Simulation summary

## InGaSSe (P3m1)
HISS results
computed lowest direct band-gap energy E_dir: 1.873 eV
harmonic mean of the directional hole effective masses: 0.447 m0